## H-passivated Ge(111) (one H per top-layer Ge), recoil ejection of H from the surface, outward normal impulse on an outermost hydrogen atom bound to 1 surface germanium atom, 1.25 nm² simulation cell at 0 K
r²SCAN molecular dynamics results
remark: not checked against measurements
outward E_kin of H after escape (estimate for 3.255 eV recoil): 0.08 eV
outward E_kin of H after escape (estimate for 4.724 eV recoil): 1.56 eV